{"compound": "RbInS₂", "space_group": "I4̄2d", "system": "(110)-oriented surface, t_film = 5.2 Å", "method": "MACE-MPA-0 (machine-learned potential)", "surface energy γ [J/m2]": 0.19}
{"compound": "B1 AgCl", "system": "(001)-oriented surface, t_film = 14.0 Å", "method": "GGA-PBEsol", "remark": "doubtful: it includes the strain energy of another functional's geometry", "surface energy γ [J/m2]": 0.25}
{"compound": "Al₃As₂Sb", "space_group": "P3m1", "system": "(112̄0)-oriented surface, t_film = 10.3 Å", "method": "GGA-PBE", "surface energy γ [J/m2]": 0.58}
{"compound": "rhombohedral GeTe", "system": "(112̄0)-oriented surface, t_film = 4.2 Å", "method": "PET-OMAD-S (machine-learned potential)", "surface energy γ [J/m2]": 0.28}
{"compound": "ordered ZnS₀.₆Se₀.₄", "space_group": "R3m", "system": "(112̄0)-oriented surface, t_film = 3.9 Å", "method": "PET-MAD-S 1.6 (machine-learned potential)", "surface energy γ [J/m2]": 0.39}
{"compound": "zincblende GaN", "system": "(110)-oriented surface, t_film = 9.6 Å", "method": "r²SCAN", "remark": "doubtful: it includes the strain energy of another functional's geometry", "surface energy γ [J/m2]": 1.98}
{"compound": "rhombohedral Sb", "space_group": "R-3m", "system": "(0001) surface, 18.4 Å film", "method": "GGA-PBEsol", "surface energy γ [J/m2]": 0.29}
{"compound": "Cd2ZnS3", "space_group": "P3m1", "system": "(11-20) surface, 4.1 Å film", "method": "GGA-PBEsol", "remark": "doubtful: it includes the strain energy of another functional's geometry", "surface energy γ [J/m2]": 0.33}
{"compound": "C40 CrSi₂", "system": "(0001)-oriented surface, t_film = 12.6 Å", "method": "PET-OMAD-S+D3(BJ) (machine-learned potential)", "surface energy γ [J/m2]": 2.78}
{"compound": "NbAl", "space_group": "Cmmm", "system": "(010) surface, 12.9 Å film", "method": "GGA-PBEsol", "surface energy γ [J/m2]": 1.92}
{"compound": "rocksalt YN", "space_group": "Fm3̄m", "system": "(001)-oriented surface, t_film = 17.2 Å", "method": "PW91", "remark": "doubtful: it includes the strain energy of another functional's geometry", "surface energy γ [J/m2]": 0.99}
{"compound": "ordered In₀.₅Al₀.₅P", "space_group": "P3m1", "system": "(112̄0)-oriented surface, t_film = 8.0 Å", "method": "GGA-PBEsol", "surface energy γ [J/m2]": 0.70}